r²SCAN+rVV10 predicts that Hf3Te2 in I4/mmm has a formation energy per atom of -0.71 eV per atom.
r²SCAN predicts that CaPb7 in Fm-3m has a formation energy per atom of -0.18 eV per atom.
r²SCAN gives BaSrZnTeO6 in F-43m a formation energy per atom of -2.22 eV per atom.
r²SCAN predicts that Ba2Pd5Sn3 in Ibam has a formation energy per atom of -0.68 eV per atom.
r²SCAN gives MgPtZn in Cmcm a formation energy per atom of -0.55 eV per atom.
HSEsol predicts that Ag8MnAl7Te16 in I-4 has a formation energy per atom of -0.44 eV per atom.
r²SCAN+rVV10 gives BaSr3Ti4O12 in P4/mmm a formation energy per atom of -3.53 eV per atom.
r²SCAN+rVV10 predicts that CuAl5 in P4/mmm has a formation energy per atom of -0.05 eV per atom.
r²SCAN predicts that GaTi4N3 in P63/mmc has a formation energy per atom of -1.65 eV per atom.
r²SCAN predicts that L12 Pt3Cu in Pm-3m has a formation energy per atom of -0.14 eV per atom.
r²SCAN gives Sr3Cu2Ge3 in Cmcm a formation energy per atom of -0.51 eV per atom.
HSE06+D3 predicts that Ag2Al2Se3S in C2 has a formation energy per atom of -0.75 eV per atom.
r²SCAN predicts that Li3Mo15Se19 in P21/m has a formation energy per atom of -0.70 eV per atom.
r²SCAN predicts that La4Pt3 in R-3c has a formation energy per atom of -1.13 eV per atom.
r²SCAN gives Au4ZnIn2Sn3 in P3m1 a formation energy per atom of -0.11 eV per atom.
r²SCAN predicts that ZrTaC in Pnma has a formation energy per atom of -0.65 eV per atom.
r²SCAN gives Pt6CuSn in Fm-3m a formation energy per atom of -0.24 eV per atom.
r²SCAN predicts that U3Co2Si7 in Cmmm has a formation energy per atom of -0.51 eV per atom.
r²SCAN gives La5PdSe4 in I4/mmm a formation energy per atom of -1.94 eV per atom.
r²SCAN predicts that La6MgSi2 in P-62m has a formation energy per atom of -0.37 eV per atom.
r²SCAN gives Ba2CrTaO6 in P63/mmc a formation energy per atom of -3.13 eV per atom.
r²SCAN+rVV10 predicts that ordered Mg0.25Cd0.75Se in P-43m has a formation energy per atom of -0.91 eV per atom.
r²SCAN gives rock-salt LaO a formation energy per atom of -3.06 eV per atom.
r²SCAN+rVV10 gives ordered Mg0.8Hg0.2Se in P3m1 a formation energy per atom of -1.20 eV per atom.
r²SCAN predicts that KC4O3N2H4Br in P21/c has a formation energy per atom of -0.76 eV per atom.
HSE gives Cu2ZnGeSe2S2 in Pmn21 a formation energy per atom of -0.54 eV per atom.
r²SCAN gives BiGa2S4 in P4/nnc a formation energy per atom of -0.71 eV per atom.
r²SCAN+rVV10 gives Ag16Hg8FeSn7Se8S24 in Cm a formation energy per atom of -0.27 eV per atom.
r²SCAN predicts that TiTa4Re11 in Pm-3m has a formation energy per atom of -0.21 eV per atom.
r²SCAN+rVV10 predicts that Zr10In3Sn3 in P-62m has a formation energy per atom of -0.53 eV per atom.
r²SCAN0 gives Sr4Ca11CdO16 in I4/mmm a formation energy per atom of -2.98 eV per atom.
r²SCAN+rVV10 gives Nb2Pd in Fmmm a formation energy per atom of -0.25 eV per atom.